Simulation summary

[PBEsol+DMFT] FeK2O6Ti [P4mm, no. 99], titanium-site niobium (Nb_Ti), 1/4 substitution: largest lasting moment of a d shell in the paramagnet = 2.667 μB, largest instantaneous moment of a d shell = 2.986 μB
[PBEsol+DMFT] Mg2CrMn3S8 [R-3m], As substituting for S (next to 1 Mg and 3 Mn), 1 in 16: largest lasting moment of a d shell in the paramagnet = 4.013 μB, largest instantaneous moment of a d shell = 4.126 μB
[PBEsol+DMFT] ordered HfIrCoIn0.5Ga0.5 [P-4m2, no. 115], neutral iridium on the hafnium site (Ir_Hf) (site 1 of 2), 32 atoms/cell: largest lasting moment of a d shell in the paramagnet = 0.870 μB, largest instantaneous moment of a d shell = 1.573 μB
[PBEsol+DMFT] F11NaTiZr2 [C2/m, no. 12], neutral oxygen interstitial defect (O_i), 30 atoms/cell: largest lasting moment of a d shell in the paramagnet = 0.997 μB, largest instantaneous moment of a d shell = 1.307 μB
[PBEsol+DMFT] LuMoO4 [C2/c, no. 15]: largest lasting moment of a d shell in the paramagnet = 0.862 μB, largest instantaneous moment of a d shell = 1.639 μB
[PBEsol+DMFT] half-Heusler NiSbTi: largest lasting moment of a d shell in the paramagnet = 0.329 μB, largest instantaneous moment of a d shell = 1.675 μB
[PBEsol+DMFT] Al4PtRu3(11-20) [R-3m, no. 166], thickness t = 8.4 Å: largest lasting moment of a d shell in the paramagnet = 0.127 μB, largest instantaneous moment of a d shell = 1.435 μB, mass enhancement of the quasiparticles = 1.140
[PBEsol+DMFT] Ni12Zr [C2/m, no. 12]: largest lasting moment of a d shell in the paramagnet = 0.295 μB, largest instantaneous moment of a d shell = 1.033 μB
[PBEsol+DMFT] Ba2Fe3LaO9 [P-3m1, no. 164], neutral lanthanum on the barium site (La_Ba), 45 atoms/cell: largest lasting moment of a d shell in the paramagnet = 4.196 μB, largest instantaneous moment of a d shell = 4.293 μB
[PBEsol+DMFT] AlCu3Ti2(010) [Cmmm, no. 65], thickness t = 12.7 Å: largest lasting moment of a d shell in the paramagnet = 0.475 μB, largest instantaneous moment of a d shell = 1.762 μB, mass enhancement of the quasiparticles = 1.375
[PBEsol+DMFT] C7Nb3TaTi3 [R3m, no. 160], carbon-site chlorine (Cl_C) (site 5 of 7), 14.3% Cl doping: largest lasting moment of a d shell in the paramagnet = 0.109 μB, largest instantaneous moment of a d shell = 1.705 μB
[PBEsol+DMFT] Mo3S6Se2V [P-6m2, no. 187]: largest lasting moment of a d shell in the paramagnet = 0.509 μB, largest instantaneous moment of a d shell = 1.845 μB
[PBEsol+DMFT] AsFeO4 [P-1, no. 2]: largest lasting moment of a d shell in the paramagnet = 4.706 μB, largest instantaneous moment of a d shell = 4.733 μB
[PBEsol+DMFT] Au3Pt12V [P4/mmm, no. 123], neutral platinum vacancy (Vac_Pt) (site 1 of 5), 32 atoms/cell: largest lasting moment of a d shell in the paramagnet = 0.477 μB, largest instantaneous moment of a d shell = 1.903 μB
[PBEsol+DMFT] FeRuScZr(110) [F-43m, no. 216], thickness t = 6.7 Å: largest lasting moment of a d shell in the paramagnet = 1.762 μB, largest instantaneous moment of a d shell = 2.285 μB, mass enhancement of the quasiparticles = 2.568
[PBEsol+DMFT] CrIr4, thin film exposing the (110) face, ≈8-Å-thick layer, film plane {210} in the underlying cubic frame: largest lasting moment of a d shell in the paramagnet = 1.034 μB, largest instantaneous moment of a d shell = 2.300 μB, mass enhancement of the quasiparticles = 1.361
[PBEsol+DMFT] CoIrW6 [Pm-3, no. 200]: largest lasting moment of a d shell in the paramagnet = 0.479 μB, largest instantaneous moment of a d shell = 1.575 μB
[PBEsol+DMFT] CoPt2 [I4_1/amd, no. 141]: largest lasting moment of a d shell in the paramagnet = 1.486 μB, largest instantaneous moment of a d shell = 1.878 μB, mass enhancement of the quasiparticles = 2.973
[PBEsol+DMFT] HfRh4NiZn2 [P4/mmm], neutral Zn vacancy (site 2 of 2), 32-atom cell: largest lasting moment of a d shell in the paramagnet = 0.600 μB, largest instantaneous moment of a d shell = 1.173 μB
[PBEsol+DMFT] CuSiO3 [P21/m], Co substituting for Cu, 1 in 6 (remark: not the ground state): largest lasting moment of a d shell in the paramagnet = 2.870 μB, largest instantaneous moment of a d shell = 2.896 μB
[PBEsol+DMFT] V2SnO6 [P-31m], neutral Sn interstitial, 27-atom cell: largest lasting moment of a d shell in the paramagnet = 1.346 μB, largest instantaneous moment of a d shell = 1.859 μB
[PBEsol+DMFT] BiNiO4(110) [I4_1md, no. 109], thickness t = 4.7 Å: largest lasting moment of a d shell in the paramagnet = 0.967 μB, largest instantaneous moment of a d shell = 1.370 μB
[PBEsol+DMFT] thortveitite-type Lu2O7Si2, silicon-site copper (Cu_Si), 1/6 substitution: largest lasting moment of a d shell in the paramagnet = 1.722 μB, largest instantaneous moment of a d shell = 1.829 μB
[PBEsol+DMFT] CCuN2 [Cmcm, no. 63]: largest lasting moment of a d shell in the paramagnet = 0.054 μB, largest instantaneous moment of a d shell = 0.582 μB, mass enhancement of the quasiparticles = 1.079
[PBEsol+DMFT] MnNi14As [P4/mmm], neutral Ni vacancy (site 1 of 5), 32-atom cell: largest lasting moment of a d shell in the paramagnet = 3.502 μB, largest instantaneous moment of a d shell = 3.670 μB
[PBEsol+DMFT] MnCr2GeTe6 [R3], Sn substituting for Cr (site 1 of 2), 1 in 6: largest lasting moment of a d shell in the paramagnet = 3.330 μB, largest instantaneous moment of a d shell = 3.563 μB
[PBEsol+DMFT] Co4Rh3(11-20) [R3m, no. 160], thickness t = 3.9 Å: largest lasting moment of a d shell in the paramagnet = 1.361 μB, largest instantaneous moment of a d shell = 1.825 μB, mass enhancement of the quasiparticles = 2.921
[PBEsol+DMFT] ε-CFe3: largest lasting moment of a d shell in the paramagnet = 1.342 μB, largest instantaneous moment of a d shell = 2.155 μB
[PBEsol+DMFT] MnRh5Se8 [I-4m2, no. 119], rhodium-site iridium (Ir_Rh) (4-fold site), 1/10 substitution: largest lasting moment of a d shell in the paramagnet = 3.758 μB, largest instantaneous moment of a d shell = 3.900 μB
[PBEsol+DMFT] HfN5Ti5 [C2/m, no. 12], titanium-site zirconium (Zr_Ti) (site 1 of 3), 10% Zr doping: largest lasting moment of a d shell in the paramagnet = 0.159 μB, largest instantaneous moment of a d shell = 1.527 μB
[PBEsol+DMFT] 1T-CrS2: largest lasting moment of a d shell in the paramagnet = 0.844 μB, largest instantaneous moment of a d shell = 2.181 μB, mass enhancement of the quasiparticles = 1.899
[PBEsol+DMFT] orthorhombic BaSi2 [Pnma], V substituting for Si (site 2 of 3), 1 in 16: largest lasting moment of a d shell in the paramagnet = 3.850 μB, largest instantaneous moment of a d shell = 4.008 μB